Calculated properties

amorphous InGaZnO4 cooled from the melt at 270 K/ps, Ga atom (with a share of the trapped electrons; neighbours O at 1.85, 1.92 and 1.95 Å; nearest metal In at 2.62 Å; 2.16 Å from the defect) at an O vacancy holding one H (charge -1; as H on metal; the missing O was bonded to 1 In, 1 Ga and 2 Zn; nearest metals Zn at 1.8 Å, In at 2.0 Å, Ga at 2.2 Å, Zn at 2.3 Å and In at 3.4 Å) | HSE06 on r2SCAN geometries (remark: such values missed their lab check; a learned potential made the glass; it may ionize in a larger cell; metals trap two of the electrons, and in HSE06 such forms are almost never as stable as charge +1; includes a lasting rearrangement of the glass) | ⁷¹Ga quadrupole coupling C_Q (eQV_zz/h) 18.4 MHz | quadrupole asymmetry parameter η 0.64